First-principles data

In experiments on AgCl (Fm-3m), the electron affinity is 3 eV. With WC, we obtain for a (11-20) slab of rhombohedral silver chloride (AgCl) (No. 160) (4.2 Å thin film) an E_vac − E_CBM of 3.8 eV.

Calculations on tetragonal Mg2Pt4Pd2B (magnesium platinum palladium boride) (No. 139) with PET-OMAD-S (machine-learned potential) yield a formation energy of -0.7 eV/atom.

Calculations on a Cd-on-Al substitution in orthorhombic InAlPAs (No. 24) (1/8 substitution) with AK13 yield a calculated width of the largest electronic gap close to EF of 2.014 eV and a calculated gap between the highest occupied and lowest unoccupied levels of 0.000 eV.

With HSE12s, we obtain for tetragonal Nb2FeB2 (niobium iron boride) (No. 127) a calculated band gap of 0.0 eV.

Calculations on Mn substituting for In in Ni3In (Pm-3m) (1 in 8) with DFT-PBEsol yield a density of states within about 0.4 eV of the Fermi energy of 1.145 states/eV per atom, a total spin moment ms of the cell of 8.124 μB and a maximum spin magnetic moment on a single atom of 2.838 μB.

Calculations on tetragonal tantalum phosphide (TaP) (No. 109) with hybrid DFT (HSE06) yield a calculated gap between the highest occupied and lowest unoccupied levels of 0.101 eV.

Calculations on a (100) film of BaIn3Bi (about 7 Å thick, with Al for the outermost In) with DFT-PBEsol (remark: doubtful) yield a density of states within about 0.2 eV of the Fermi energy of 0.731 states/eV per atom.

With DD-RSH-CAM, we obtain for neutral interstitial Rb in triclinic Rb4CuSi2O7 (No. 2) (simulation box of 28 atoms) (remark: doubtful) a calculated width of the largest electronic gap close to EF of 5.449 eV.

With vdW-DF2, we obtain for an Ir-on-Ge substitution in monoclinic zirconium germanate (ZrGeO4) (No. 15) (1/4 substitution) a total spin moment ms of the cell of 1.001 μB and a maximum spin magnetic moment on a single atom of 0.635 μB.

Calculations on orthorhombic In2AlGaNAs3 (No. 39) with DFT (r2SCAN) yield a volumetric mass density of 5.382 g/cm^3, a mean NN distance of 2.264 Å, an a-axis lattice constant of 7.922 Å, a lattice constant b of 7.972 Å, a unit-cell edge length c of 11.04 Å and an average nearest-neighbor distance for aluminum atoms of 1.898 Å.

With DFT-PBEsol, we obtain for a neutral Pt-on-Zr antisite defect in cubic Mg-Zr-Pt-Pd compound MgZrPtPd (No. 216) (32-atom cell, chemical potentials of the pure elements) a formation energy E_f of 1.3 eV.

With DFT (r2SCAN), we obtain for the rhombohedral Li-Ba-Bi compound Li4BaBi2 (10-10) surface (No. 166) (5.6 Å thin film) (remark: doubtful: the cells may differ in a second way, such as a distortion that only some of them made, so their differences needn't come from the stated change) an ionization potential (IP) of 3.1 eV.

Calculations on a Re-on-Mn substitution in tetragonal K2MnCl4Br2 (No. 139) (1/4 substitution) with PET-OMat-S (machine-learned potential) yield a substitution energy E_sub of 1.3 eV.

With hybrid DFT (HSE06), we obtain for the monoclinic Y6As5Bi (010) surface (No. 12) (12.4 Å thin film) a calculated band gap of 0.0 eV.

Calculations on a P-on-S substitution in cubic YPd3S4 (yttrium palladium sulfide) (No. 223) (1/16 substitution) with r2SCAN+D3(BJ) yield a substitution energy E_sub of 0.9 eV.

Calculations on a neutral Ga-on-In antisite defect (next to 1 In, 1 S and 2 Se) in monoclinic In3GaSe2S2 (No. 6) (32-atom cell, chemical potentials of the pure elements) with SOGGA (remark: doubtful: it includes the strain energy of another functional's geometry) yield a formation energy E_f of -0.2 eV.

Calculations on a 2D slab of orthorhombic thallium oxychloride (TlOCl) (No. 59) (3 monolayers) with DFT (LDA) yield an E_vac − E_CBM of 6.7 eV.

Calculations on rhombohedral RbNbCl6 (rubidium niobium chloride) (No. 166) with hybrid DFT (HSE06) yield a calculated Eg^dir of 3.442 eV.

Calculations on the hexagonal Au-Sn-Bi compound Au2SnBi (11-20) surface (No. 187) (8.9 Å thin film) with MS-PBEl yield a workfunction of 4.3 eV.

Calculations on the tetragonal Ti-Nb compound TiNb (001) surface (No. 129) (6.4 Å thin film) with DFT-PBEsol yield a surface energy σ of 1.7 J m⁻².

Calculations on the tetragonal Nb-Sn compound Nb2Sn (001) surface (No. 139) (13.6 Å thin film) with r2SCAN+SOC yield a surface energy σ of 3.2 J m⁻².

With hybrid DFT (HSE06), we obtain for cubic Nb-Co-Ir-Pb compound Nb4Co3IrPb4 (No. 215) a Debye temperature from elastic wave velocities of 301.4 K.

Calculations on the tetragonal Hf-Ti-Rh compound Hf2TiRh3 (110) surface (No. 123) (8.7 Å thin film) with hybrid DFT (HSE06) yield a workfunction of 4.1 eV.

Calculations on a (100) slab of orthorhombic dicalcium cuprate (Ca2CuO3) (No. 71) (4.8 Å thin film) with HSEsol yield a density of states within about 0.2 eV of the Fermi energy of 0.253 states/eV per atom.

With DFT (r2SCAN), we obtain for tetragonal Y-Pt-Cu-Ga compound Y2Pt3CuGa4 (No. 115) a density of states within about 0.4 eV of the Fermi energy of 0.496 states/eV per atom.

Calculations on tetragonal Ta-Nb-In compound Ta5NbIn2 (No. 139) with DFT-PBEsol yield an average volume per atom of 18 Å3/atom.

Calculations on a (110) slab of orthorhombic Sc3CuO (scandium copper oxide) (No. 63) (6.3 Å thin film) with HISS yield a density of states within about 0.2 eV of the Fermi energy of 0.540 states/eV per atom.

Calculations on the orthorhombic HfSn2GeO8 (010) surface (No. 71) (10.0 Å thin film) with DFT (r2SCAN) yield an ionization potential (IP) of 7.2 eV.

Calculations on monoclinic Ga5SnP2As2Sb2 (No. 8) (pair arrangement: intermediate) with DFT (r2SCAN) yield an a-axis lattice constant of 11.47 Å, a lattice constant b of 8.354 Å, a unit-cell edge length c of 13.81 Å and a shortest Sn···Sn pair distance d_min of 4.750 Å.

With DFT (r2SCAN), we obtain for a neutral Te vacancy (site 3 of 4) in InGa4Te7 (Pmn21) (24-atom cell) (remark: doubtful: the cells may be in different spin or electronic states, so their differences needn't come from the stated change) a calculated width of the largest electronic gap close to EF of 0.425 eV.

Calculations on Pd5HgAs (P4/mmm) with DFT (r2SCAN) yield a density of states within about 0.4 eV of the Fermi energy of 0.397 states/eV per atom.

With DFT (LDA), we obtain for a neutral La monovacancy (15-fold site) in monoclinic La3GaO (lanthanum gallium oxide) (No. 12) (simulation box of 30 atoms) a density of states within about 0.4 eV of the Fermi energy of 0.953 states/eV per atom.